Crystal & Symmetry & Case & Theory & Remark & Result & measured \\
\hline
Cu2FeSc3O7 & R3m & - & HSE & - & calculated E_g^dir 2.19 eV; calculated density 4.48 g/cm3; decomposition energy (negative if stable) 12 meV per atom & - \\
GaSnSb & P6_3/mmc, hexagonal & (11-21) surface & r2SCAN+rVV10 & - & electron work function 4.6 eV & - \\
BiSb & Pnma, orthorhombic & - & r2SCAN+D4 & - & bulk modulus 25 GPa & - \\
Ti2GeO3 & Cmc2_1, orthorhombic & - & r2SCAN+U & - & maximum atomic magnetic moment μ_max 0.65 μB; magnetization 0.00 T & - \\
Mn3SnN antiperovskite & - & - & r²SCAN & the magnetic order is undecided & net magnetization 0.0 μB/atom & saturation moment per atom = 0.396 μB (perovskite, ferromagnetic, per Mn atom) \\
PtZrIrS5 & Pm, monoclinic & - & r2SCAN+rVV10 & - & average volume per atom 20 Å³ per atom & - \\
BBi & P-1, triclinic & - & r2SCAN+rVV10 & - & average volume per atom 22 Å³ per atom & - \\
Mg3OsO6 & Ia-3, cubic & - & r²SCAN & - & average volume per atom 11 Å³ per atom & - \\
Fe5O8 & Pmna, orthorhombic & - & r2SCAN+U & - & bulk modulus 161 GPa & - \\
Mn3Ga2 & I4/mmm, tetragonal & - & r²SCAN & - & calculated density 7.11 g/cm3; decomposition energy (negative if stable) 27 meV per atom; cohesive energy 3.26 eV per atom; electronic density of states at the Fermi level N(E_F) 0.47 per eV per atom & - \\
MoNSeO7 & P21/c & - & r2SCAN+rVV10 & - & average volume per atom 14 Å³ per atom & - \\
Mn3CuGa2 & P-3m1, trigonal & (11-20) surface & r²SCAN & - & electron work function 4.5 eV & - \\
CaNb2S6 & P1, triclinic & - & r²SCAN & - & calculated density 3.35 g/cm3; decomposition energy (negative if stable) 79 meV per atom; cohesive energy 4.93 eV per atom; electronic density of states at the Fermi level N(E_F) 0.20 per eV per atom & - \\
La2SnO4 & C2/c, monoclinic & - & r2SCAN+rVV10 & - & ΔE_f -3.1 eV per atom & - \\
Th2TcCo3 & C2/m, monoclinic & compare: mixture & RPBE & - & volume calculated with the RPBE functional 17.35 Å³ per atom; RPBE enthalpy of formation ΔH_f at 0 K -0.129 eV per atom; largest magnetic moment on any atom in GGA-RPBE 0.79 μB & - \\
Al2C & P6_3/mmc, hexagonal & NM calculation & r2SCAN+rVV10 & - & average volume per atom 13 Å³ per atom & - \\